Computed values

crystal; case; theory; remark; initial-state O 1s core-level shift (CLS) from the mean O binding energy in the defect-free film [eV]; ΔEB(O 1s, initial state) with respect to the same site in the defect-free cell [eV]
non-crystalline In-Zn oxide of metal composition In:Zn = 1:3; "O atom (bonded to 2 In and 2 Zn; 1.75 Å from the defect) at interstitial H (charge -1; as a hydroxyl; nearest metals Zn at 2.5 Å, In at 2.5 Å, Zn at 2.6 Å, In at 2.7 Å and Zn at 2.7 Å)"; r2SCAN; "not checked against measurements; a learned potential made the glass; it may ionize in a larger cell; metals trap two of the electrons, and in HSE06 such forms are almost never as stable as charge +1; without the cell's charged background, about 0.2 eV higher per unit of positive charge; with the core hole its sign may differ"; 0.06; 0.10
non-crystalline Ga-Zn oxide of metal composition Ga:Zn = 2:1; "O atom (bonded to 2 Ga and 1 Zn; 3.58 Å from the defect) at interstitial H (charge +1; as a hydroxyl; nearest metals Ga at 2.4 Å, Ga at 2.6 Å, Zn at 2.6 Å, Ga at 2.6 Å and Zn at 3.2 Å)"; r2SCAN; "not checked against measurements; a learned potential made the glass; without the cell's charged background, about 0.2 eV higher per unit of positive charge; with the core hole its sign may differ"; 0.14; 0.18
amorphous In-Ga-Zn oxide (In:Ga:Zn = 2:1:3); "O atom (bonded to 1 In and 3 Zn; 3.30 Å from the defect) at interstitial H (charge -1; as a hydroxyl; nearest metals Zn at 2.5 Å, Zn at 2.6 Å, Zn at 2.6 Å, Ga at 2.7 Å and In at 2.7 Å)"; r2SCAN; "not checked against measurements; a learned potential made the glass; it may ionize in a larger cell; metals trap two of the electrons, and in HSE06 such forms are almost never as stable as charge +1; without the cell's charged background, about 0.2 eV higher per unit of positive charge; with the core hole its sign may differ"; -0.03; -0.09
non-crystalline In-Ga oxide of metal composition In:Ga = 2:1; "O atom (bonded to 2 In and 2 Ga; 3.79 Å from the defect) at interstitial H (charge -1; as a hydroxyl; nearest metals Ga at 2.4 Å, In at 2.6 Å, Ga at 2.8 Å, In at 3.0 Å and In at 3.1 Å)"; r2SCAN; "not checked against measurements; a learned potential made the glass; metals trap two of the electrons, and in HSE06 such forms are almost never as stable as charge +1; without the cell's charged background, about 0.2 eV higher per unit of positive charge; with the core hole its sign may differ"; -0.16; -0.17
amorphous In-Ga-Zn-O (In:Ga:Zn = 1:3:6); "O atom (bonded to 1 Ga and 2 Zn; 1.96 Å from the defect) at interstitial H (charge -1; as a hydroxyl; nearest metals Zn at 2.2 Å, Zn at 2.4 Å, Ga at 2.4 Å, Zn at 2.7 Å and Zn at 2.8 Å)"; r2SCAN; "not checked against measurements; a learned potential made the glass; metals trap two of the electrons, and in HSE06 such forms are almost never as stable as charge +1; includes a lasting rearrangement of the glass; without the cell's charged background, about 0.2 eV higher per unit of positive charge; with the core hole its sign may differ"; -0.41; 0.14
amorphous In-Ga-Zn-O (In:Ga:Zn = 5:1:6); "O atom (bonded to 2 In and 1 Ga; to 3 In without the defect; 3.32 Å from the defect) at interstitial H (charge +1; as a hydroxyl; nearest metals Zn at 2.4 Å, Zn at 2.4 Å, In at 2.6 Å, Ga at 2.7 Å and In at 2.9 Å)"; r2SCAN; "not checked against measurements; a learned potential made the glass; without the cell's charged background, about 0.2 eV higher per unit of positive charge; with the core hole its sign may differ"; -0.29; 0.23
amorphous In-Ga oxide (In:Ga = 1:1); "O atom (bonded to 1 In and 2 Ga; 3.71 Å from the defect) at interstitial H (charge +1; as a hydroxyl; nearest metals Ga at 2.3 Å, Ga at 2.4 Å, Ga at 2.7 Å, Ga at 2.8 Å and In at 2.9 Å)"; r2SCAN; "not checked against measurements; a learned potential made the glass; without the cell's charged background, about 0.2 eV higher per unit of positive charge; with the core hole its sign may differ"; 0.52; 0.22
amorphous In-Ga-Zn oxide (In:Ga:Zn = 1:2:1); "O atom (bonded to 1 In and 3 Ga; 3.86 Å from the defect) at interstitial H (charge -1; as a hydroxyl; nearest metals Ga at 2.5 Å, Ga at 2.5 Å, Ga at 2.8 Å, In at 2.8 Å and In at 3.0 Å)"; r2SCAN; "not checked against measurements; a learned potential made the glass; it may ionize in a larger cell; metals trap two of the electrons, and in HSE06 such forms are almost never as stable as charge +1; includes a lasting rearrangement of the glass; without the cell's charged background, about 0.2 eV higher per unit of positive charge; with the core hole its sign may differ"; 0.38; -0.03
amorphous In-Ga-Zn oxide (In:Ga:Zn = 2:3:1); "O atom (bonded to 1 In, 2 Ga and 1 Zn; 3.07 Å from the defect) at an O vacancy holding two H (charge +2; as one H on metal and a hydroxyl; the missing O was bonded to 1 In and 2 Ga; nearest metals Ga at 1.9 Å, In at 1.9 Å, Ga at 3.1 Å, Ga at 3.2 Å and Ga at 3.6 Å)"; r2SCAN; "not checked against measurements; a learned potential made the glass; includes a lasting rearrangement of the glass; without the cell's charged background, about 0.2 eV higher per unit of positive charge; with the core hole its sign may differ"; -0.03; -0.27
non-crystalline Ga-Zn oxide of metal composition Ga:Zn = 1:1; "O atom (bonded to 2 Ga and 1 Zn; 3.62 Å from the defect) at an O vacancy (charge +2; the missing O was bonded to 2 Ga and 2 Zn; nearest metals Ga at 1.8 Å, Ga at 2.0 Å, Zn at 2.1 Å, Zn at 2.6 Å and Zn at 3.4 Å)"; r2SCAN; "not checked against measurements; a learned potential made the glass; without the cell's charged background, about 0.2 eV higher per unit of positive charge; with the core hole its sign may differ"; 0.55; 0.16
non-crystalline In-Ga oxide of metal composition In:Ga = 3:1; "O atom (bonded to 3 In and 1 Ga; 3.28 Å from the defect) at an O vacancy (charge 0; the missing O was bonded to 2 In and 1 Ga; nearest metals In at 1.9 Å, In at 2.1 Å, Ga at 2.1 Å, In at 3.4 Å and In at 3.5 Å)"; r2SCAN; "not checked against measurements; a learned potential made the glass; it may ionize in a larger cell; with the core hole its sign may differ"; 0.19; 0.20
non-crystalline In-Zn oxide of metal composition In:Zn = 1:1; "O atom (bonded to 1 In and 2 Zn; 2.95 Å from the defect) at interstitial H (charge -1; as H on metal; nearest metals In at 1.8 Å, Zn at 2.6 Å, In at 3.1 Å, Zn at 3.1 Å and Zn at 3.1 Å)"; r2SCAN; "not checked against measurements; a learned potential made the glass; usually not the lowest form at this charge; without the cell's charged background, about 0.2 eV higher per unit of positive charge; with the core hole its sign may differ"; -0.16; 0.05
non-crystalline In-Ga oxide of metal composition In:Ga = 1:5; "O atom (bonded to 1 In and 2 Ga; 3.69 Å from the defect) at interstitial H (charge -1; as a hydroxyl; nearest metals Ga at 2.6 Å, In at 2.7 Å, Ga at 2.8 Å, Ga at 2.9 Å and Ga at 3.2 Å)"; r2SCAN; "not checked against measurements; a learned potential made the glass; metals trap two of the electrons, and in HSE06 such forms are almost never as stable as charge +1; includes a lasting rearrangement of the glass; without the cell's charged background, about 0.2 eV higher per unit of positive charge; with the core hole its sign may differ"; 0.12; -0.30
non-crystalline In-Zn oxide of metal composition In:Zn = 1:2; "O atom (neighbours Zn at 1.87 Å (which has 4 O), Zn at 2.06 Å (4 O), In at 2.17 Å (6 O), Zn at 2.18 Å (4 O); 2.55 Å from the defect) at interstitial H (charge -1; as H on metal; nearest metals Zn at 1.6 Å, Zn at 1.7 Å, In at 2.8 Å, Zn at 2.8 Å and Zn at 3.3 Å)"; r2SCAN; "not checked against measurements; a learned potential made the glass; usually not the lowest form at this charge; without the cell's charged background, about 0.2 eV higher per unit of positive charge; with the core hole its sign may differ"; -0.29; -0.71
amorphous In₂O₃; "O atom (bonded to 4 In; 2.34 Å from the defect) at interstitial H (charge +1; as a hydroxyl; nearest metals In at 2.5 Å, In at 2.6 Å, In at 2.6 Å, In at 3.0 Å and In at 3.4 Å)"; r2SCAN; "not checked against measurements; a learned potential made the glass; without the cell's charged background, about 0.2 eV higher per unit of positive charge; with the core hole its sign may differ"; 0.02; 0.16
amorphous In-Ga-Zn oxide (In:Ga:Zn = 1:4:1); "O atom (bonded to 2 Ga and 1 Zn; 3.61 Å from the defect) at an O vacancy holding one H (charge +1; as H on metal; the missing O was bonded to 3 Ga and 1 Zn; nearest metals Ga at 1.8 Å, Ga at 2.0 Å, Ga at 2.4 Å, Zn at 2.6 Å and Ga at 3.6 Å)"; r2SCAN; "not checked against measurements; a learned potential made the glass; without the cell's charged background, about 0.2 eV higher per unit of positive charge; with the core hole its sign may differ"; -0.48; 0.12